First-principles data

compound, space group, functional, remark, formation energy [eV per atom], experiment
Mg2CdC3N6, C2/m, PET-OMat-S (machine-learned potential), -, -0.47, -
tin(IV) oxide, P3221, r²SCAN+rVV10, doubtful: it includes the strain energy of another functional's geometry, -1.53, "SnO2 (tetragonal, P42/mnm): formation enthalpy = -580.7 kJ/mol (298 K)"
Cu4BiAsP2S4, Pm, DFT-LDA, doubtful: it includes the strain energy of another functional's geometry, -0.23, -
AlIn3Ga4Sb8, Cm, PBE+D3(BJ), -, -0.05, -
Ag5CuSn6, R-3, DFT (PBEsol), -, -0.01, -
Al3Co, Pm-3m, PET-OMat-S (machine-learned potential), -, -0.22, "Al3Co (phase not stated): formation enthalpy = -36.4 kcal/mol, or -0.395 eV/atom (298 K)"
YAg3AuIn, R3m, DFT-LDA, -, -0.37, -
WReS2Te2, Pm, DFT (PBE), doubtful: it includes the strain energy of another functional's geometry, -0.21, -
V3MoO8, Immm, DFT (PBEsol), -, -2.35, -
MgIr2Si, Fm-3m, SevenNet-l3i5 (machine-learned potential), -, -0.53, -
MgZn4O5, Imm2, MACE-MPA-0 (machine-learned potential), -, -1.81, -
CuPt-ordered InAlP2, -, DFT (PBEsol), -, -0.37, -
PtPdNi2Si4, Pm, SCAN, doubtful: it includes the strain energy of another functional's geometry, -0.61, -
TiMo3CN3, P3m1, PET-MAD-S 1.6 (machine-learned potential), -, -0.68, -
SrCaCd4Sb4, C2/m, AM05, -, -0.45, -
TiHf2NbO8, C2/m, r2SCAN meta-GGA, -, -3.37, -